With HSE06 on r2SCAN geometries, we obtain for an O atom (of a hydroxyl; neighbours In at 2.15 Å (which has 5 O), In at 2.18 Å (6 O), In at 2.43 Å (7 O); H at 0.978 Å; 0.98 Å from the defect) at interstitial H (charge +1; as a hydroxyl; nearest metals In at 2.6 Å, In at 2.7 Å, In at 2.8 Å, Ga at 2.8 Å and Zn at 2.9 Å) in a-InGaZnO4 model prepared by cooling at 270 K/ps (remark: such values missed their lab check; a learned potential made the glass; includes a lasting rearrangement of the glass) a NQCC C_Q for ¹⁷O of -5.13 MHz and a quadrupole asymmetry parameter η of 0.66.
With r2SCAN, we obtain for an O atom (bonded to 3 In and 1 Zn; 3.61 Å from the defect) at interstitial H (charge -1; as a hydroxyl; nearest metals Zn at 2.2 Å, In at 2.6 Å, Zn at 2.9 Å, In at 3.1 Å and In at 3.1 Å) in amorphous ternary oxide containing indium and zinc in a mole ratio of 2 to 1 (remark: such values missed their lab check; a learned potential made the glass; the structure isn't a minimum in HSE06; it may ionize in a larger cell; metals trap two of the electrons, and in HSE06 such forms are almost never as stable as charge +1; includes a lasting rearrangement of the glass) a NQCC C_Q for ¹⁷O of 1.52 MHz and a quadrupole asymmetry parameter η of 0.50.